DFT results

La6Rh10Pt2Ga3As9 (P2), dopants on mutually distant sites
functional: GGA-PBEsol
remark: doubtful: the cells may differ in a second way, such as a distortion that only some of them made, so their differences needn't come from the stated change
pair association energy (negative favors association): -0.457 eV

In6Al5GeP10Sb2 (Cm), close pair
functional: GFN1-xTB (tight binding)
remark: doubtful: it includes the strain energy of another functional's geometry
pair association energy (negative favors association): 0.284 eV

Pd8TaIn7 (Cmmm), intermediate pair configuration
functional: HSE06 hybrid DFT
remark: doubtful: it includes the strain energy of another functional's geometry
pair association energy (negative favors association): -0.286 eV

Ge2MgSb7Te14 (P3m1), intermediate pair configuration
functional: r2SCAN+rVV10
remark: doubtful: the reference from which the result counts may be unsound
pair association energy (negative favors association): 0.104 eV

Zr7SnNb2C4N6 (Cm), dopants on mutually distant sites
functional: r2SCAN meta-GGA
remark: doubtful: the reference from which the result counts may be unsound
pair association energy (negative favors association): 0.007 eV

Ni7AgB4 (Amm2), dopants on mutually distant sites
functional: CHGNet 0.3.0 (machine-learned potential)
pair association energy (negative favors association): -0.189 eV

Mg2Cd2Zn4AsTe7 (Cm), far pair
functional: GAM
remark: doubtful: it includes the strain energy of another functional's geometry
pair association energy (negative favors association): -0.029 eV

Ir4NbSn7 (Immm), close pair
functional: AM05
remark: doubtful: it includes the strain energy of another functional's geometry
pair association energy (negative favors association): 0.176 eV

Hf7PdN8 (Cm), dopants on mutually distant sites
functional: PET-OMat-S (machine-learned potential)
remark: doubtful: a label or description may not fit the structure that was computed
pair association energy (negative favors association): -0.368 eV

Li6Nb2PO6 (P1), dopants on mutually distant sites
functional: r2SCAN+rVV10
remark: doubtful: the reference from which the result counts may be unsound
pair association energy (negative favors association): 0.041 eV

Ta9Re2Si16 (P1), dopants on mutually distant sites
functional: PET-OMAD-S (machine-learned potential)
pair association energy (negative favors association): -0.119 eV

InGa7AsP7 (Pm), middle pair
functional: r2SCAN+D3(BJ)-ATM+SOC
remark: doubtful: it includes the strain energy of another functional's geometry
pair association energy (negative favors association): 0.095 eV

Co7PdMn4Ga4 (Amm2), intermediate pair configuration
functional: PET-OMat-S (machine-learned potential)
pair association energy (negative favors association): -0.054 eV

Zr7TaHg8 (C2/m), far pair
functional: r2SCAN+rVV10
remark: doubtful: it includes the strain energy of another functional's geometry
pair association energy (negative favors association): -0.030 eV

LaW8C9 (R3m), dopants on mutually distant sites
functional: GGA-PBEsol
remark: doubtful
pair association energy (negative favors association): -0.772 eV

Sn2Si6C2Ge5P (Cm), dopants on mutually distant sites
functional: mBEEF
remark: doubtful: it includes the strain energy of another functional's geometry
pair association energy (negative favors association): 0.371 eV

In2B25P27 (Imm2), close pair
functional: AM05
remark: doubtful: it includes the strain energy of another functional's geometry
pair association energy (negative favors association): -0.268 eV

Zn8BS9 (Cm), intermediate pair configuration
functional: HSE06 hybrid DFT
remark: doubtful: it includes the strain energy of another functional's geometry
pair association energy (negative favors association): -0.301 eV

Ge7SbSi16 (Pm), middle pair
functional: GGA-PBEsol
pair association energy (negative favors association): 0.150 eV

In2AlGa5As6Sb2 (P3m1), dopants on mutually distant sites
functional: GGA-PBEsol
pair association energy (negative favors association): -0.208 eV

Pd8ON15 (R-3), pair in the close arrangement
functional: DFT-LDA
remark: doubtful: it includes the strain energy of another functional's geometry
pair association energy (negative favors association): 0.455 eV

Ta4CdRh11 (Amm2), pair in the close arrangement
functional: GGA-PBEsol
remark: doubtful
pair association energy (negative favors association): -0.226 eV

Ga8Al4As2BiSb9 (Pm), pair in the close arrangement
functional: PET-OMat-S (machine-learned potential)
pair association energy (negative favors association): 0.004 eV

Ag25Ge2 (I4/mmm), intermediate pair configuration
functional: DFT-LDA
remark: doubtful: it includes the strain energy of another functional's geometry
pair association energy (negative favors association): 0.025 eV